Relaxed structures from a DFT study of a Ga vacancy near the interface of SiO2 on GaN(1-100)

They can include metastable forms and reference structures, such as a clean host or a free molecule. Learned potentials proposed many of the starting structures, and made any amorphous part.

A periodic cell (Ga79H4N80O70Si35, charge +2, net moment 1 μB), relaxed in r2SCAN:
268
Lattice="12.7344 0 0 0 10.3688 0 -0.7418 0.9081 25.2844" pbc="T T T"
Ga 10.481 2.737 0.24
N 10.813 4.599 0.179
N 1.513 4.908 0.372
Ga 1.8 3.035 0.453
Ga 12.485 5.714 0.511
N 7.732 4.655 0.644
N 4.588 4.899 0.647
Ga 1.508 8.08 0.581
N 10.831 9.87 0.641
N 1.465 10.088 0.606
Ga 10.886 7.931 0.653
Ga 7.724 8.062 0.661
Ga 4.683 2.957 0.846
Ga 4.59 8.12 0.796
N 4.625 10.078 0.79
N 7.705 10.034 0.86
Ga 7.709 2.75 0.958
Ga 9.339 5.365 1.538
N 12.577 7.398 1.513
Ga 12.522 10.182 1.534
Ga 3.016 5.573 1.631
N 9.342 7.303 1.578
Ga 9.327 0.217 1.747
Ga 3.01 0.328 1.714
N 9.431 2.158 1.685
N 3.011 2.293 1.651
Ga 6.198 5.485 1.66
N 6.182 7.42 1.673
N 2.958 7.489 1.683
Ga 6.16 0.278 1.841
N 6.141 2.221 1.836
N 12.6 3.907 2.624
N 3.003 4.826 3.405
N 9.368 4.762 3.374
N 12.543 9.912 3.381
Ga 9.463 2.798 3.546
N 12.568 4.726 3.462
N 6.182 4.815 3.465
Ga 12.559 7.924 3.456
Ga 6.182 8.024 3.544
Ga 9.363 7.972 3.472
Ga 2.977 8.073 3.535
N 9.367 9.907 3.505
N 2.987 10.006 3.482
Ga 2.941 2.855 3.551
Ga 6.182 2.863 3.637
N 6.166 9.964 3.596
Ga 1.374 0.322 4.397
Ga 10.969 0.27 4.411
N 1.458 2.182 4.419
N 4.574 2.222 4.433
N 7.797 2.193 4.415
Ga 4.597 5.449 4.415
Ga 7.777 5.415 4.402
N 10.973 7.324 4.37
N 1.393 7.367 4.415
N 4.564 7.393 4.417
N 7.787 7.357 4.405
Ga 7.794 0.24 4.467
Ga 4.558 0.274 4.474
N 10.907 2.129 4.46
Ga 10.827 5.408 4.452
Ga 1.542 5.453 4.478
Ga 1.372 2.786 6.197
Ga 10.966 2.769 6.219
N 1.394 4.769 6.232
N 4.576 4.786 6.226
N 7.784 4.767 6.218
N 10.951 4.755 6.224
N 10.972 9.925 6.222
N 1.381 9.953 6.208
Ga 4.561 2.823 6.284
Ga 7.801 2.804 6.276
Ga 1.388 8.022 6.292
Ga 4.566 8.017 6.289
Ga 7.779 8.002 6.274
Ga 10.976 7.996 6.266
N 7.778 9.949 6.266
N 4.56 9.963 6.265
N -0.196 2.169 7.169
N 2.976 2.186 7.169
N 6.182 2.184 7.153
N 9.367 2.174 7.209
Ga -0.199 5.401 7.179
Ga 2.988 5.414 7.186
Ga 6.185 5.409 7.162
Ga 9.362 5.393 7.191
N 9.381 7.345 7.152
N -0.181 7.351 7.204
N 2.975 7.367 7.202
N 6.169 7.361 7.161
Ga -0.19 10.589 7.173
Ga 2.959 10.607 7.176
Ga 6.168 10.598 7.174
Ga 9.386 10.594 7.171
Ga -0.21 2.805 8.995
Ga 2.975 2.81 8.992
Ga 6.18 2.814 9.002
Ga 9.354 2.804 9.044
N -0.207 4.765 9
N 2.973 4.771 8.992
N 6.181 4.77 8.985
N 9.363 4.758 9.009
Ga 6.156 7.996 9.02
Ga 9.384 7.994 9.002
N -0.191 9.938 8.996
N 2.968 9.948 8.993
N 6.157 9.944 8.982
N 9.366 9.944 8.991
Ga -0.165 7.995 9.079
Ga 2.971 8.007 9.08
N 1.383 2.151 9.875
N 4.583 2.16 9.877
Ga 1.382 5.429 9.929
Ga 4.577 5.417 9.898
Ga 7.774 5.381 9.947
N 7.776 7.333 9.861
Ga 4.563 10.571 9.922
Ga 7.751 10.599 9.888
Ga 10.958 10.584 9.923
N 7.748 2.184 9.961
N 10.947 2.173 9.954
Ga 10.943 5.385 9.967
N 10.965 7.339 9.951
N 4.566 7.367 9.987
Ga 1.392 10.557 9.953
N 1.415 7.374 10.085
Ga 1.385 2.84 11.656
Ga 4.561 2.817 11.681
N 1.368 4.803 11.731
N 4.572 4.775 11.691
Ga 7.78 8.007 11.655
N 4.54 9.931 11.737
N 10.957 9.925 11.732
N 7.731 9.95 11.682
Ga 7.718 2.804 11.828
Ga 10.95 2.818 11.796
N 7.784 4.746 11.79
N 10.916 4.766 11.808
Ga 10.966 7.978 11.78
N 1.396 9.906 11.771
Ga 4.584 7.998 11.866
Ga 1.424 7.988 12.035
N 2.958 2.2 12.538
N -0.154 2.12 12.631
N 6.259 7.305 12.621
Ga 9.335 10.555 12.608
N 6.097 2.11 12.732
N 9.344 2.119 12.653
Ga 6.156 5.35 12.669
Ga 2.992 5.384 12.668
N 9.329 7.388 12.652
Ga -0.195 10.52 12.706
Ga 6.143 10.517 12.681
Ga 2.971 10.589 12.738
Ga -0.207 5.341 12.763
Ga 9.34 5.407 12.795
N -0.234 7.294 12.907
N 3.107 7.337 13.127
H 9.368 2.403 13.635
Si 2.901 2.84 14.183
O 2.89 4.427 14.172
O 6.003 4.38 14.197
O 6.101 9.508 14.204
O 9.181 9.739 14.202
H 2.897 10.246 14.212
Si 0.043 2.739 14.263
Si 5.764 2.808 14.336
O -0.197 4.32 14.271
Si 6.382 7.936 14.271
Si 9.229 8.143 14.264
O -0.228 9.587 14.28
Si 12.158 8.043 14.512
O 9.379 4.924 14.55
O 1.513 2.283 14.81
O 4.281 2.33 14.839
Si 3.639 7.439 14.912
O 7.841 7.564 14.9
O 10.618 7.698 14.941
O 5.22 7.049 14.965
O 11.658 1.903 15.075
O 6.683 2.113 15.435
O 0.191 7.351 15.747
O 3.676 8.877 15.712
O 2.873 6.404 15.89
Si 9.294 4.661 16.128
Si 11.329 2.278 16.603
O 10.319 3.504 16.601
O 7.855 4.099 16.583
Si 7.217 2.659 16.851
O 9.578 5.896 17.13
O 8.157 1.415 17.219
O -0.044 2.734 17.331
Si 3.891 9.136 17.309
O 10.733 1.003 17.397
Si 0.098 7.564 17.36
Si 2.779 6.393 17.517
O 0.396 9.143 17.571
O 2.799 10.276 17.694
O 1.231 6.57 17.958
O 3.615 7.693 18.019
O 5.289 9.606 18.014
O 6.199 2.912 18.071
O 11.459 7.278 18.149
Si 9.335 1.039 18.202
O 3.394 5.08 18.238
Si 10.085 6.522 18.511
Si 1.422 9.97 18.485
Si 0.38 2.478 18.86
O 9.084 9.992 18.867
O 0.779 0.938 19.081
O 8.911 7.469 19.094
O 1.578 3.455 19.183
O 9.393 2.196 19.339
Si 3.047 3.995 19.394
Si 5.672 2.527 19.533
O 4.081 2.766 19.452
Si 5.627 9.823 19.605
O 1.79 8.998 19.707
O 10.377 5.512 19.783
Si 8.545 8.841 19.83
O 6.017 0.997 19.884
O 11.925 2.846 19.881
O 6.94 8.959 20.061
Si 10.523 2.359 20.474
O 4.314 9.508 20.533
O 6.319 3.416 20.75
Si 2.894 8.781 20.835
O 3.065 4.637 20.881
O 8.074 5.367 21.03
O 3.195 7.221 20.986
O 10.737 0.917 21.16
Si 9.663 5.063 21.154
O 9.424 8.962 21.226
O 5.395 5.834 21.267
O 9.967 3.505 21.474
Si 6.629 4.806 21.493
Si 3.795 5.874 21.56
O 12.078 8.985 21.758
Si 10.673 9.818 21.804
O 2.081 9.25 22.165
O 10.249 5.815 22.524
Si 0.589 9.327 22.764
O 6.763 4.738 23.134
O 0.253 10.898 23.149
O 3.414 5.801 23.163
O 10.49 10.146 23.401
O 8.231 11.074 23.78
O 5.441 0.865 23.865
O 2.583 1.08 23.857
Si 9.774 6.424 23.92
O 8.217 6.794 23.872
O 5.601 6.872 24.098
O 0.551 8.453 24.145
Si 9.777 0.926 24.244
Si 6.884 5.934 24.197
Si 1.031 1.345 24.262
O 10.276 2.471 24.288
O 0.568 2.892 24.399
Si 4.019 6.67 24.368
H 7.014 8.804 24.433
Si 6.898 1.25 24.516
Si 4.028 1.419 24.49
O 10.658 7.69 24.46
O 3.449 8.149 24.531
O 4.096 3.018 24.55
O 7.157 2.819 24.655
H 1.081 6.123 24.724

A periodic cell (Ga79H4N80O70Si35, charge +3), relaxed in r2SCAN:
268
Lattice="12.7344 0 0 0 10.3688 0 -0.7418 0.9081 25.2844" pbc="T T T"
N 10.815 4.609 0.202
Ga 10.539 2.735 0.266
N 1.473 4.844 0.422
Ga 1.695 2.946 0.487
Ga 12.485 5.735 0.488
N 7.731 4.666 0.641
N 4.573 4.898 0.636
Ga 10.913 7.973 0.649
Ga 1.482 8.111 0.59
Ga 7.723 8.069 0.641
N 10.853 9.909 0.647
N 1.47 10.099 0.598
Ga 4.658 2.953 0.814
Ga 4.584 8.119 0.78
N 4.63 10.073 0.782
Ga 7.7 2.757 0.927
N 7.707 10.038 0.853
Ga 9.348 5.387 1.502
N 12.575 7.378 1.523
Ga 12.532 10.398 1.527
Ga 6.19 5.489 1.628
Ga 2.993 5.57 1.596
N 9.352 7.327 1.563
Ga 9.326 0.233 1.723
Ga 3.019 0.327 1.692
N 9.411 2.176 1.675
N 3.006 2.291 1.651
N 6.18 7.424 1.664
N 2.947 7.488 1.676
Ga 6.16 0.289 1.82
N 6.13 2.232 1.818
N 12.56 2.252 1.874
N 12.513 2.894 2.832
N 2.98 4.831 3.397
N 6.179 4.819 3.448
N 9.388 4.778 3.361
Ga 12.563 7.94 3.416
Ga 9.349 8.001 3.434
N 12.552 9.916 3.367
Ga 9.439 2.811 3.514
Ga 2.952 2.857 3.528
Ga 6.181 8.037 3.522
Ga 2.99 8.092 3.508
N 9.37 9.933 3.495
N 2.988 10.021 3.478
Ga 6.178 2.863 3.612
N 6.168 9.978 3.586
Ga 10.986 0.249 4.384
Ga 1.37 0.304 4.384
N 10.937 2.148 4.409
N 1.433 2.198 4.4
N 4.567 2.234 4.429
N 7.805 2.208 4.409
Ga 7.748 5.435 4.393
Ga 4.62 5.464 4.407
N 1.392 7.391 4.411
N 4.564 7.403 4.41
N 7.79 7.373 4.393
N 10.972 7.357 4.361
Ga 7.791 0.249 4.457
Ga 4.563 0.281 4.467
Ga 10.668 5.509 4.541
Ga 1.695 5.542 4.574
Ga 1.375 2.798 6.203
Ga 10.979 2.786 6.207
N 1.387 4.779 6.234
N 4.575 4.802 6.217
N 7.787 4.786 6.207
N 10.961 4.767 6.217
N 1.385 9.98 6.203
N 10.975 9.959 6.207
Ga 4.568 2.838 6.28
Ga 7.798 2.821 6.269
Ga 4.571 8.033 6.283
Ga 7.779 8.02 6.267
Ga 10.981 8.033 6.276
Ga 1.388 8.055 6.305
N 4.563 9.978 6.259
N 7.78 9.966 6.257
N 6.186 2.199 7.145
N 9.386 7.363 7.142
N -0.194 2.191 7.156
N 2.975 2.202 7.153
N 9.381 2.193 7.176
Ga -0.198 5.434 7.19
Ga 3.01 5.435 7.211
Ga 6.186 5.427 7.165
Ga 9.344 5.415 7.212
N -0.181 7.376 7.2
N 2.975 7.383 7.194
N 6.172 7.376 7.153
Ga -0.187 10.61 7.177
Ga 2.969 10.62 7.179
Ga 6.171 10.61 7.173
Ga 9.382 10.609 7.167
Ga -0.209 2.822 8.999
Ga 2.977 2.819 8.993
Ga 6.182 2.826 9.002
Ga 9.361 2.814 9.037
N -0.206 4.782 8.993
N 2.974 4.78 8.994
N 6.183 4.782 8.979
N 9.366 4.768 9.007
Ga 6.159 8.01 9.022
Ga 9.386 8.011 9.008
N -0.189 9.955 8.989
N 2.97 9.962 8.988
N 6.16 9.957 8.976
N 9.37 9.961 8.98
Ga -0.163 8.013 9.092
Ga 2.974 8.023 9.088
N 1.383 2.164 9.866
N 4.585 2.172 9.868
N 7.756 2.196 9.947
N 10.95 2.187 9.944
Ga 1.383 5.444 9.937
Ga 4.583 5.43 9.905
N 7.779 7.345 9.854
N 10.966 7.353 9.948
Ga 4.567 10.581 9.925
Ga 7.752 10.611 9.888
Ga 10.96 10.597 9.927
Ga 7.774 5.393 9.954
Ga 10.945 5.4 9.975
N 4.569 7.378 9.981
Ga 1.395 10.57 9.958
N 1.417 7.387 10.081
Ga 1.387 2.849 11.658
Ga 4.564 2.825 11.682
N 1.369 4.812 11.728
N 4.574 4.783 11.69
Ga 7.782 8.016 11.658
N 4.542 9.94 11.732
N 10.959 9.935 11.728
N 7.734 9.96 11.675
Ga 7.721 2.813 11.827
Ga 10.953 2.829 11.799
N 7.787 4.754 11.787
N 10.917 4.776 11.806
Ga 10.968 7.988 11.789
N 1.397 9.915 11.769
Ga 4.585 8.008 11.872
Ga 1.428 7.999 12.051
N 2.96 2.206 12.531
N -0.153 2.129 12.626
N 9.346 2.128 12.647
N 6.261 7.312 12.615
N 9.33 7.396 12.649
Ga 9.337 10.564 12.61
N 6.101 2.117 12.724
Ga 2.994 5.394 12.671
Ga 6.158 5.358 12.674
Ga -0.193 10.53 12.71
Ga 6.146 10.526 12.681
Ga 2.973 10.597 12.74
Ga -0.205 5.351 12.77
Ga 9.341 5.416 12.804
N -0.232 7.303 12.907
N 3.106 7.346 13.123
H 9.369 2.413 13.629
Si 2.904 2.845 14.182
O 2.892 4.432 14.168
O 6.008 4.382 14.194
O 6.099 9.513 14.197
O 9.178 9.746 14.199
H 2.902 10.245 14.211
Si 0.043 2.743 14.265
Si 5.77 2.811 14.337
O -0.195 4.324 14.268
Si 6.381 7.941 14.271
Si 9.228 8.15 14.266
O -0.224 9.592 14.276
Si 12.16 8.05 14.519
O 9.378 4.929 14.551
O 1.515 2.284 14.801
O 4.285 2.331 14.829
Si 3.64 7.444 14.921
O 7.84 7.568 14.896
O 10.617 7.706 14.938
O 5.219 7.048 14.953
O 11.657 1.903 15.067
O 6.689 2.107 15.428
O 0.19 7.354 15.75
O 3.686 8.883 15.712
O 2.871 6.407 15.889
Si 9.292 4.658 16.132
Si 11.328 2.273 16.6
O 10.316 3.497 16.591
O 7.852 4.092 16.577
Si 7.225 2.646 16.849
O 9.578 5.889 17.136
O 8.171 1.403 17.206
O -0.042 2.737 17.319
Si 3.889 9.141 17.315
O 10.74 0.996 17.394
Si 0.095 7.564 17.366
Si 2.776 6.392 17.52
O 0.393 9.143 17.572
O 2.794 10.278 17.688
O 1.228 6.568 17.959
O 3.609 7.696 18.017
O 5.284 9.608 18.026
O 6.213 2.89 18.073
Si 9.34 1.021 18.198
O 3.396 5.08 18.236
O 11.455 7.277 18.151
Si 10.085 6.515 18.52
Si 1.417 9.977 18.482
Si 0.378 2.485 18.851
O 9.088 9.971 18.855
O 0.777 0.946 19.073
O 8.909 7.454 19.111
O 1.571 3.468 19.177
O 9.39 2.169 19.346
O 4.074 2.745 19.416
Si 3.049 3.983 19.382
Si 5.664 2.513 19.53
Si 5.62 9.814 19.619
O 1.781 9.013 19.713
O 10.384 5.504 19.79
Si 8.542 8.833 19.833
O 6.004 0.989 19.905
O 11.917 2.847 19.867
O 6.938 8.953 20.067
Si 10.527 2.344 20.471
O 4.309 9.483 20.547
O 6.296 3.418 20.745
Si 2.886 8.753 20.828
O 3.097 4.6 20.879
O 3.177 7.185 20.933
O 8.078 5.352 21.035
O 10.76 0.907 21.166
Si 9.667 5.047 21.156
O 9.415 8.967 21.234
O 5.404 5.849 21.263
O 9.97 3.489 21.474
Si 6.625 4.805 21.483
Si 3.799 5.862 21.536
O 12.061 8.944 21.776
Si 10.673 9.808 21.809
O 2.072 9.168 22.179
O 10.248 5.796 22.538
Si 0.582 9.274 22.772
O 6.753 4.745 23.132
O 3.416 5.806 23.142
O 0.266 10.852 23.144
O 10.495 10.148 23.412
O 2.605 1.025 23.832
O 8.242 11.078 23.782
Si 9.774 6.424 23.921
O 8.219 6.799 23.883
O 5.448 11.21 23.856
O 5.595 6.882 24.11
Si 9.787 0.943 24.237
Si 1.056 1.319 24.229
Si 6.88 5.941 24.186
O 0.532 8.419 24.173
O 10.279 2.489 24.276
O 0.625 2.872 24.336
Si 4.009 6.673 24.348
H 7.01 8.809 24.416
Si 6.9 1.248 24.5
Si 4.035 1.399 24.468
O 4.089 2.997 24.535
O 10.654 7.693 24.465
O 3.436 8.148 24.525
O 7.132 2.818 24.637
H 1.041 6.01 24.758

A periodic cell (Ga79H4N80O70Si35, charge +3), relaxed in r2SCAN:
268
Lattice="12.7344 0 0 0 10.3688 0 -0.7418 0.9081 25.2844" pbc="T T T"
N 10.815 4.609 0.202
Ga 10.539 2.736 0.267
N 1.473 4.845 0.421
Ga 1.695 2.947 0.487
Ga 12.485 5.736 0.488
N 7.731 4.667 0.641
N 4.573 4.899 0.636
Ga 10.913 7.974 0.65
Ga 1.482 8.112 0.59
Ga 7.723 8.07 0.641
N 10.853 9.909 0.647
N 1.47 10.1 0.598
Ga 4.658 2.953 0.814
Ga 4.584 8.119 0.78
N 4.63 10.074 0.782
Ga 7.7 2.758 0.927
N 7.706 10.039 0.853
Ga 9.348 5.388 1.502
N 12.575 7.378 1.523
Ga 12.532 10.399 1.527
Ga 6.19 5.489 1.628
Ga 2.993 5.57 1.596
N 9.352 7.327 1.563
Ga 9.326 0.233 1.723
Ga 3.019 0.328 1.692
N 9.411 2.176 1.675
N 3.006 2.291 1.651
N 6.18 7.425 1.664
N 2.947 7.489 1.676
Ga 6.16 0.289 1.82
N 6.13 2.232 1.819
N 12.559 2.252 1.875
N 12.512 2.894 2.833
N 2.98 4.832 3.397
N 6.179 4.819 3.448
N 9.388 4.778 3.361
Ga 12.563 7.941 3.416
Ga 9.349 8.002 3.434
N 12.552 9.916 3.367
Ga 9.439 2.811 3.514
Ga 2.952 2.857 3.528
Ga 6.181 8.038 3.522
Ga 2.99 8.092 3.508
N 9.37 9.934 3.496
N 2.988 10.022 3.478
Ga 6.178 2.864 3.612
N 6.168 9.979 3.586
Ga 10.986 0.249 4.384
Ga 1.37 0.305 4.384
N 10.938 2.148 4.408
N 1.433 2.199 4.4
N 4.567 2.234 4.43
N 7.805 2.209 4.409
Ga 7.748 5.435 4.393
Ga 4.62 5.464 4.407
N 1.392 7.392 4.411
N 4.564 7.404 4.41
N 7.79 7.373 4.393
N 10.972 7.358 4.361
Ga 7.791 0.25 4.457
Ga 4.563 0.282 4.467
Ga 10.668 5.509 4.541
Ga 1.695 5.543 4.574
Ga 1.375 2.799 6.203
Ga 10.979 2.786 6.207
N 1.387 4.78 6.234
N 4.576 4.802 6.217
N 7.787 4.786 6.207
N 10.961 4.767 6.218
N 1.385 9.981 6.203
N 10.975 9.96 6.208
Ga 4.568 2.838 6.28
Ga 7.798 2.822 6.269
Ga 4.571 8.033 6.283
Ga 7.779 8.02 6.267
Ga 10.981 8.034 6.277
Ga 1.388 8.055 6.305
N 4.563 9.978 6.259
N 7.78 9.966 6.257
N 6.186 2.199 7.145
N 9.386 7.363 7.142
N -0.194 2.192 7.157
N 2.975 2.202 7.153
N 9.381 2.193 7.176
Ga -0.198 5.435 7.19
Ga 3.01 5.435 7.211
Ga 6.186 5.428 7.165
Ga 9.344 5.416 7.212
N -0.181 7.377 7.2
N 2.975 7.383 7.194
N 6.172 7.377 7.153
Ga -0.187 10.61 7.177
Ga 2.969 10.621 7.179
Ga 6.171 10.61 7.173
Ga 9.382 10.609 7.167
Ga -0.208 2.822 8.999
Ga 2.977 2.819 8.993
Ga 6.183 2.827 9.002
Ga 9.361 2.814 9.037
N -0.206 4.782 8.994
N 2.974 4.781 8.994
N 6.183 4.783 8.979
N 9.366 4.768 9.007
Ga 6.159 8.01 9.022
Ga 9.386 8.011 9.008
N -0.189 9.956 8.989
N 2.97 9.963 8.988
N 6.16 9.957 8.976
N 9.37 9.962 8.98
Ga -0.162 8.014 9.092
Ga 2.974 8.024 9.088
N 1.383 2.165 9.867
N 4.585 2.172 9.868
N 7.756 2.196 9.947
N 10.95 2.187 9.944
Ga 1.383 5.445 9.937
Ga 4.583 5.43 9.906
N 7.779 7.345 9.855
N 10.966 7.353 9.949
Ga 4.567 10.582 9.925
Ga 7.753 10.611 9.888
Ga 10.96 10.598 9.927
Ga 7.774 5.393 9.955
Ga 10.945 5.4 9.976
N 4.569 7.379 9.981
Ga 1.395 10.57 9.958
N 1.417 7.388 10.081
Ga 1.387 2.85 11.659
Ga 4.564 2.825 11.682
N 1.369 4.812 11.728
N 4.574 4.783 11.69
Ga 7.783 8.016 11.658
N 4.542 9.94 11.732
N 10.959 9.935 11.728
N 7.734 9.96 11.676
Ga 7.722 2.814 11.827
Ga 10.953 2.829 11.799
N 7.787 4.755 11.787
N 10.917 4.777 11.807
Ga 10.968 7.988 11.789
N 1.397 9.916 11.769
Ga 4.585 8.008 11.873
Ga 1.428 8 12.051
N 2.96 2.207 12.532
N -0.153 2.129 12.626
N 9.346 2.128 12.647
N 6.261 7.312 12.616
N 9.33 7.396 12.65
Ga 9.337 10.564 12.61
N 6.101 2.118 12.723
Ga 2.994 5.395 12.672
Ga 6.158 5.358 12.675
Ga -0.193 10.531 12.711
Ga 6.146 10.526 12.681
Ga 2.974 10.598 12.74
Ga -0.205 5.351 12.77
Ga 9.341 5.416 12.804
N -0.232 7.303 12.907
N 3.107 7.347 13.124
H 9.369 2.413 13.629
Si 2.904 2.845 14.182
O 2.892 4.432 14.169
O 6.009 4.382 14.194
O 6.099 9.513 14.197
O 9.178 9.746 14.199
H 2.902 10.246 14.212
Si 0.043 2.744 14.265
Si 5.77 2.811 14.337
O -0.195 4.325 14.268
Si 6.382 7.942 14.271
Si 9.229 8.151 14.267
O -0.223 9.593 14.277
Si 12.16 8.051 14.519
O 9.377 4.929 14.552
O 1.515 2.285 14.802
O 4.285 2.331 14.829
Si 3.64 7.445 14.922
O 7.84 7.569 14.896
O 10.618 7.706 14.939
O 5.219 7.048 14.953
O 11.657 1.903 15.067
O 6.689 2.106 15.427
O 0.191 7.355 15.75
O 3.686 8.883 15.713
O 2.872 6.408 15.89
Si 9.291 4.658 16.132
Si 11.328 2.274 16.6
O 10.317 3.498 16.592
O 7.852 4.09 16.577
Si 7.226 2.644 16.849
O 9.575 5.89 17.137
O 8.171 1.401 17.205
O -0.042 2.738 17.319
Si 3.888 9.141 17.315
O 10.741 0.996 17.394
Si 0.095 7.564 17.366
Si 2.776 6.393 17.521
O 0.392 9.143 17.573
O 2.793 10.279 17.689
O 1.228 6.568 17.959
O 3.609 7.697 18.018
O 5.283 9.609 18.026
O 6.213 2.887 18.072
O 11.454 7.275 18.149
Si 9.34 1.022 18.198
O 3.396 5.081 18.237
Si 10.084 6.516 18.52
Si 1.416 9.977 18.483
Si 0.378 2.486 18.852
O 9.09 9.972 18.858
O 0.776 0.946 19.073
O 8.909 7.455 19.11
O 1.571 3.468 19.178
O 9.391 2.171 19.344
O 4.074 2.745 19.416
Si 3.05 3.983 19.382
Si 5.664 2.513 19.53
Si 5.62 9.814 19.62
O 1.781 9.014 19.713
O 10.383 5.504 19.79
Si 8.542 8.834 19.833
O 6.003 0.989 19.907
O 11.917 2.847 19.868
O 6.938 8.954 20.066
Si 10.527 2.345 20.471
O 4.31 9.482 20.548
O 6.297 3.419 20.744
Si 2.885 8.753 20.829
O 3.098 4.6 20.879
O 3.176 7.185 20.934
O 8.078 5.354 21.035
O 10.758 0.907 21.165
Si 9.666 5.047 21.156
O 9.414 8.967 21.235
O 5.404 5.85 21.263
O 9.969 3.489 21.474
Si 6.624 4.806 21.483
Si 3.799 5.863 21.536
O 12.061 8.945 21.776
Si 10.672 9.809 21.809
O 2.072 9.169 22.179
O 10.248 5.796 22.538
Si 0.582 9.275 22.772
O 6.753 4.746 23.131
O 3.416 5.806 23.143
O 0.265 10.853 23.144
O 10.495 10.149 23.412
O 2.605 1.026 23.832
O 8.241 11.079 23.782
Si 9.774 6.425 23.92
O 8.218 6.8 23.882
O 5.448 11.21 23.856
O 5.595 6.882 24.11
Si 9.787 0.944 24.237
Si 1.056 1.32 24.229
Si 6.88 5.941 24.186
O 0.532 8.421 24.172
O 10.279 2.49 24.276
O 0.625 2.873 24.336
Si 4.009 6.673 24.348
H 7.01 8.81 24.416
Si 6.899 1.248 24.5
Si 4.035 1.4 24.468
O 4.089 2.997 24.535
O 10.654 7.694 24.465
O 3.436 8.149 24.525
O 7.131 2.818 24.637
H 1.041 6.011 24.757
